Task: estimate the r2SCAN+rVV10//rev-vdW-DF2 result for CH₃CH₂OH adsorbed on Cl-precovered Ru(0001) with 5.9 Cl atoms per nm² (periodic surface cell of 1.02 square nanometres) (remark: the same calculation in rev-vdW-DF2 missed its lab check on clean surfaces).
Answer: adsorbate binding energy (negative = attractive) -1.16 eV and adsorption energy difference from the bare surface (positive if weaker) -0.14 eV